Computed values

r2SCAN + SOC gives calcium monophosphide (CaP) in P-62m, No. 189 (remark: The undoped crystal's own electrons and holes change the coefficient by 10 μV/K or more up to 10¹⁸ per cm³ at 600 K and up to 10¹⁹ at 900 K, and the second set's often at heavier doping and lower temperature too. Those values, of which some even have their sign reversed, hang on the gap, and on giving electrons and holes the same relaxation time. r2SCAN usually makes a gap too narrow. HSE06 gives these bands a gap of 0.97 eV) an undoped electrical conductivity over relaxation time along the a axis at room temperature of 8.4e-06 ×10¹⁸ per Ω m s, an undoped electrical conductivity over relaxation time along the a axis at 600 K of 0.0087 ×10¹⁸ per Ω m s, an undoped electrical conductivity over relaxation time along the a axis at 900 K of 0.12 ×10¹⁸ per Ω m s, a ratio of c-axis electrical conductivity to relaxation time at room temperature without doping of 4.9e-05 ×10¹⁸ per Ω m s, a ratio of c-axis electrical conductivity to relaxation time at 600 K without doping of 0.051 ×10¹⁸ per Ω m s and a ratio of c-axis electrical conductivity to relaxation time at 900 K without doping of 0.66 ×10¹⁸ per Ω m s.
PBEsol + SOC gives Al2Hf6N in Fm-3m, No. 225 a plasma frequency of 2.1 eV, a r.m.s. band velocity at the Fermi level of 0.20 ×10⁶ m/s, an ω_log of 13 meV, an Allen–Dynes root-mean-square phonon frequency ω_2 of 19 meV, an electron-phonon coupling constant λ times mean square phonon energy of 260 meV² and an energy below which phonons contribute 50% of the EPC constant λ of 12 meV.
r²SCAN gives calcium thiogallate (CaGa2S4) in Fddd, No. 70 (T = 600 K) a median mean free path (MFP) of heat-conducting phonons of 18 nm, a median heat-carrier speed of 2.8 km/s and a median τ of heat-carrying phonons of 5.5 ps.
r²SCAN predicts that perovskite RhPrO3 (T = 300 K) has a median mean free path (MFP) of heat-conducting phonons of 28 nm, a median heat-carrier speed of 2.8 km/s and a median τ of heat-carrying phonons of 10 ps.
r2SCAN + SOC gives holes in Ca2PtO4 in Cmmm an absolute Seebeck coefficient S(T = 900 K) at doping level N = 1e+18 cm⁻³ of 771 uV/K, an absolute Seebeck coefficient S(T = 900 K) at doping level N = 1e+19 cm⁻³ of 573 uV/K, an absolute Seebeck coefficient S(T = 900 K) at doping level N = 1e+20 cm⁻³ of 376 uV/K and an absolute Seebeck coefficient S(T = 900 K) at doping level N = 1e+21 cm⁻³ of 184 uV/K.
r²SCAN predicts that Sr5Si2N6 in C2/c, No. 15 (T = 600 K) has an upper cut-off frequency enclosing 50% of the integrated spectral thermal conductivity κ(ω) for 100 nm grains of 91 cm-1 and an upper cut-off frequency enclosing 90% of the integrated spectral thermal conductivity κ(ω) for 100 nm grains of 645 cm-1.
r2SCAN+rVV10 and r2SCAN predicts that GaBiTe in Pm, No. 6 (remark: signs depend on the cell's orientation) has a piezoelectric charge constant (d11) of -3.0 pC/N, a piezoelectric charge constant (d12) of 2.9 pC/N, a piezoelectric charge constant (d13) of 0.6 pC/N, a piezoelectric charge constant (d15) of 17.4 pC/N, a piezoelectric charge constant (d24) of 20.1 pC/N and a piezoelectric charge constant (d26) of 6.1 pC/N.
r²SCAN gives YBO2Te in Cmc21 a specific heat at constant volume at 298 K of 0.340 kJ/(kg K).
r²SCAN gives AgRhCa2N in P4/mmm, No. 123 a λ of 0.18, a Σλ_ν/λ for the three lowest phonon branches (ν = 1–3) of 31 %, a T_c of 0.00 K, an anisotropic T_c of 0.00 K, an electronic specific heat coefficient γ including electron-phonon enhancement of 5.4 mJ/(K² mol of formula units) and a total DOS at the Fermi level (both spins) of 0.39 per eV per atom.
r2SCAN + SOC predicts that hole transport in SnBa4F10 in I4/m, No. 87 (remark: The holes are so heavy that they may hop rather than move in bands, which the calculation assumes) has a max. power factor/τ (T = 300 K) of 8.5 ×10¹⁰ W/(m K² s), a max. power factor/τ (T = 600 K) of 8.2 ×10¹⁰ W/(m K² s) and a max. power factor/τ (T = 900 K) of 6.8 ×10¹⁰ W/(m K² s).
r2SCAN + SOC gives Ca2BaAs2 in P-3m1, No. 164 a Seebeck tensor component S_aa at 900 K without doping of -804 uV/K and a c-axis Seebeck coefficient α_c (undoped, T = 900 K) of -865 uV/K.
r²SCAN gives Tl6TeO6 in R-3, No. 148 an rms vibrational amplitude of thallium in the c direction at 298 K of 0.146 Å, a root-mean-square displacement of thallium perpendicular to the c axis at 298 K of 0.157 Å, an rms vibrational amplitude of tellurium in the c direction at 298 K of 0.101 Å, a root-mean-square displacement of tellurium perpendicular to the c axis at 298 K of 0.104 Å, an rms vibrational amplitude of oxygen in the c direction at 298 K of 0.131 Å and a root-mean-square displacement of oxygen perpendicular to the c axis at 298 K of 0.137 Å.